Calculated properties

| Compound | Case | Theory | Remark | Result |
|---|---|---|---|---|
| aqueous-phase silicon–nitrogen bond hydrolysis assisted by NH₃ in silicon nitride modeled as the Si(OH)₃-NHSi(OH)₃ cluster | 3 further explicit waters, etchant at 1 mol/L, associative path | PBE0-D3(BJ)/SMD//B3LYP-D4 | this method missed its lab check | Gibbs free energy change from the separated reactants to the product complex at 25 °C -25.0 kJ mol⁻¹ |
| the reaction CH3CHCH2* → CH2CHCH2* + H* on Si-terminated IrSi(011) (axes b < a < c) precovered with 15.3 Si per nm² | 1.57 nm² cell | rev-vdW-DF2 | this method missed its lab check on clean surfaces' barriers; the surface itself rearranges; an adsorbed state may be short-lived; the barrier may be too high, as the path starts above the reactants' lowest state; the layer is metastable | reverse activation barrier from the separately adsorbed products 1.65 eV |
| the reaction H2* + Cl* → HCl* + H* on Si-terminated C54-TiSi2(111) precovered with 10.3 Cl per nm² | 1.36 nm² cell | optB88-vdW//rev-vdW-DF2 | the same calculation in rev-vdW-DF2 missed its lab check on clean surfaces' barriers; the layer has a lower arrangement that the search missed; the barrier may be far too high, as the path may not begin at the reactant's lowest pose; the surface itself rearranges; may include a further rebuilding of the surface; a lower path, on which other bonds change too, may exist | TS energy shift, covered minus clean surface, gas-referenced 1.05 eV |
| 4H-SiC(1-100)/SiO₂ interface structure | C atom (bonded to 1 C at 1.50 Å and 3 Si at 1.92 to 1.98 Å; bonded to the added C; 1.4 Å into the 4H-SiC from the interface) at C on Si's site (charge +1; spin moment 1 μB; 2.3 Å into the 4H-SiC from the interface) in a stack | PBEsol ΔSCF on HSE06 geometries | atoms' shifts narrowly missed their lab check; one small model of the interface | C 1s initial-state shift with respect to the average binding energy in the interior of the 4H-SiC without the defect 1.43 eV; final-state term of ΔBE(C 1s) vs. avg. BE inside defect-free 4H-SiC -0.06 eV |